Simulation summary

monoclinic La2YIn3Te6(010) surface [C2/m], thickness t = 6.7 Å
functional: DFT-r2SCAN
conduction band minimum below the vacuum level: 3.36 eV

GeI2 [P-3m1], sheet, 2 layers
functional: DFT-HSE06
conduction band minimum below the vacuum level: 3.55 eV